[r²SCAN+rVV10] bare Cu(111), reaction [C5H7O2]* + Hf(NMe2)4 → NMe2* + [C5H7O2]Hf(NMe2)3* (Hf(NMe2)4 = tetrakis(dimethylamido)hafnium) at a full inhibitor layer of acetylacetone (enol) (bound by Hacac → C5H7O2* + ½ H2; 2.7 per nm²), 1.48 nm² cell (remark: an unconfirmed saddle): Bader charge on the reacting Cu atom in the transition state = 0.22 e, Bader charge on the reacting O atom in the transition state = -1.26 e, Bader charge on the reacting Hf atom in the transition state = 2.54 e, Bader charge on the reacting N atom in the transition state = -1.08 e